crystal & space group & method & remark & result \\
\hline
TbRuO$_{4}$ & P2$_{1}$/c, no. 14 & HSE06 hybrid DFT & 4f levels left out & calculated minimum direct band gap 1.91 eV; calculated fundamental gap including spin–orbit effects 1.80 eV \\
Li4CrSi5N10 & Cm & r2SCAN meta-GGA & - & compression modulus 152 GPa \\
ZnBe(SeO$_{4}$)$_{2}$(112) surface & P-4, no. 81 & r2SCAN meta-GGA & - & surface energy per unit area 0.48 J m⁻² \\
Co$_{6}$InN$_{3}$ & Pmm2, no. 25 & r2SCAN meta-GGA & - & density ρ 5.64 g cm⁻³; energy relative to the most stable decomposition products 118 meV per atom; E$_{coh}$ 4.42 eV/atom; DOS at the Fermi level 0.48 per eV per atom \\
MgMn3Ge2 & P4mm & r2SCAN meta-GGA & - & calculated E$_{g}$ 0.00 eV \\
Sr$_{2}$AlS$_{3}$ & P2, no. 3 & r2SCAN meta-GGA & - & net magnetization 0.00 Bohr magnetons per atom \\
arsenopyrite-type FeAsTe & - & r2SCAN meta-GGA & - & formation energy from the elements -0.07 eV/atom \\
ZnHfWO$_{6}$ & P-42$_{1}$m, no. 113 & r2SCANh & - & calculated E$_{g}$ 3.94 eV \\